Simulation summary

Compound  System  Functional  Remark  Lattice thermal conductivity at 200 K [W/(m K)]  Lattice thermal conductivity at 400 K [W/(m K)]  Lattice thermal conductivity at 600 K [W/(m K)]
wurtzite AlN  P atom occupying a N lattice site, neutral defects, 1 × 10²⁰ cm⁻³, directionally averaged  HSE06 (partly with r²SCAN force constants) + T-matrix and Boltzmann transport  the same calculation in r2SCAN missed its lab check  296  137  92.8